Computed values

## first intermediate in the aqueous cleavage of the Si-O bond of SiH2(OSiH3)-OSiH3 (a cluster model of hydrogen silsesquioxane) by HF with H3O⁺, 3 further explicit waters, etchant at 1 mol/L, its parts already together, associative path; at this point: adduct
B3LYP-D4/C-PCM results
r(Si–O_leaving): 1.823 angstrom
new-bond length d(Si–F): 1.823 angstrom
angle of the new bond relative to the bond to the leaving group: 177 degrees

## the second transition state in the aqueous cleavage of the Si-O bond of Si(NHSiH3)(OSiH3)(OH)-OSiH3 (a cluster model of silicon oxynitride) by acid hydrolysis with H3O⁺, 3 further explicit waters, etchant at 1 mol/L, associative path; at this point: H transfer
B3LYP-D4/C-PCM results
r(Si–O_leaving): 1.642 angstrom
magnitude of the imaginary frequency ν‡: 456 1/cm

## second transition state in the aqueous cleavage of the Si-O bond of Si(NH2)2(OH)-OSiH3 (a cluster model of silicon oxynitride) by acid hydrolysis with H3O⁺, 3 further explicit waters, etchant at 1 mol/L, associative path; at this point: H transfer
B3LYP-D4/C-PCM results
r(Si–O_leaving): 1.653 angstrom
magnitude of the imaginary frequency ν‡: 554 1/cm

## second transition state in the aqueous cleavage of the Si-O bond of Si(OH)3-OB(OH)2 (a cluster model of borosilicate glass) by water, 3 further explicit waters, in pure water, associative path; at this point: 2 H transfers
B3LYP-D4/C-PCM results
r(Si–O_leaving): 1.768 angstrom
magnitude of the imaginary frequency ν‡: 633 1/cm

## second transition state in the aqueous cleavage of the Si-O bond of Si(OH)3-OB(OH)2 (a cluster model of borosilicate glass) by F⁻, 3 further explicit waters, etchant at 1 mol/L, associative path; at this point: Si-O breaks
B3LYP-D4/C-PCM results
r(Si–O_leaving): 2.334 angstrom
magnitude of the imaginary frequency ν‡: 115 1/cm

## first transition state in the aqueous cleavage of the Si-O bond of Si(OSiH3)(OH)2-OSiH3 (a cluster model of SiO2) by water (helped by acetic acid), 3 further explicit waters, etchant at 1 mol/L, associative path; at this point: Si-O forms
B3LYP-D4/C-PCM results
r(Si–O_leaving): 1.704 angstrom
magnitude of the imaginary frequency ν‡: 107 1/cm
Si-O distance (forming bond): 2.241 angstrom
angle between the forming bond and the leaving-group bond: 177 degrees

## first transition state for HF-assisted hydrolysis of the Si–O bond in Si(OH)F2-OSiH3 (SiO2 cluster model) in aqueous solution, 3 further explicit waters, etchant at 1 mol/L, associative path; at this point: Si-O forms
B3LYP-D4/C-PCM results
r(Si–O_leaving): 1.617 angstrom
magnitude of the imaginary frequency ν‡: 148 1/cm
Si-O distance (forming bond): 2.294 angstrom
angle between the forming bond and the leaving-group bond: 83 degrees

## first transition state in the aqueous cleavage of the Si-O bond of Si(OSi(OH)3)2(OH)-OSi(OH)3 (a cluster model of SiO2) by OH⁻, 3 further explicit waters, etchant at 1 mol/L, associative path; at this point: Si-O forms
B3LYP-D4/C-PCM results
r(Si–O_leaving): 1.639 angstrom
magnitude of the imaginary frequency ν‡: 114 1/cm
Si-O distance (forming bond): 2.269 angstrom
angle between the forming bond and the leaving-group bond: 81 degrees